First-principles data

When As15 Be16 Bi1 P16 Si16 [P1] is calculated with r²SCANh, the V/N is 18 Å^3/atom.

When C4 Hf1 Nb3 [R-3m] is calculated with r2SCAN, the V/N is 12 Å^3/atom.